PBEsol predicts that the (11-20) surface of SrCuBi in P-6m2 (9.1 Å thin film) has a specific surface energy of 0.77 J/m2.
LDA gives the (100) surface of Rb2CdCl2Br2 in I4/mmm (10.4 Å thin film) (remark: doubtful: it includes the strain energy of another functional's geometry) a specific surface energy of 0.21 J/m2.
PET-OMat-S (machine-learned potential) gives the (110) surface of Ru2PtNiAl4 in P4/mmm (10.6 Å thin film) a specific surface energy of 1.77 J/m2.
HSE06 gives the (010) surface of BiTeS in C2/m (8.5 Å thin film) (remark: doubtful: it includes the strain energy of another functional's geometry) a specific surface energy of 0.22 J/m2.
PET-OMAD-S (machine-learned potential) gives the (001) surface of Ta3Al2C in P4_132 (3.5 Å thin film) a specific surface energy of 2.99 J/m2.
TM predicts that the (110) surface of Ba2Hf3O8 in C2/m (17.1 Å film) (remark: doubtful: it includes the strain energy of another functional's geometry) has a specific surface energy of 0.98 J/m2.
r2SCAN+SOC predicts that the (11-20) surface of CaHgO2 in R-3m (7.1 Å thin film) (remark: doubtful: it includes the strain energy of another functional's geometry) has a specific surface energy of 0.66 J/m2.
r2SCAN+SOC gives the (010) surface of TlCdSb in Pnma (7.4 Å thin film) a specific surface energy of 0.32 J/m2.
r2SCAN gives the (100) surface of Ba6CaMg in I4/mmm (12.7 Å thin film) a specific surface energy of 0.33 J/m2.
HSE06 predicts that the (001) surface of FeCoNi in Pnma (3.7 Å thin film) (remark: doubtful: it includes the strain energy of another functional's geometry) has a specific surface energy of 1.70 J/m2.
AM05 predicts that the (100) surface of RbKSb2S4 in C2 (7.6 Å thin film) (remark: doubtful: it includes the strain energy of another functional's geometry) has a specific surface energy of 0.19 J/m2.
rev-vdW-DF2 predicts that the (0001) surface of MgPd6Ga8 in R-3 (10.3 Å thin film) (remark: doubtful: it includes the strain energy of another functional's geometry) has a specific surface energy of 1.22 J/m2.
MS-B86bl predicts that the (100) surface of Cs2PbF2Cl2 in I4/mmm (9.7 Å thin film) (remark: doubtful: it includes the strain energy of another functional's geometry) has a specific surface energy of 0.11 J/m2.
r2SCAN predicts that the (100) surface of Cs2MoOF5 in I4mm (9.7 Å thin film) has a specific surface energy of 0.15 J/m2.
rigid-ion Morse (force field) gives the (110) surface of Li2SiO3 (lithium metasilicate) in Cmc2_1 (14.0 Å thin film) a specific surface energy of 1.01 J/m2.
PET-OMAD-S (machine-learned potential) predicts that the (001) surface of BaRh4Sn6 in I-42m (4.8 Å thin film) has a specific surface energy of 1.06 J/m2.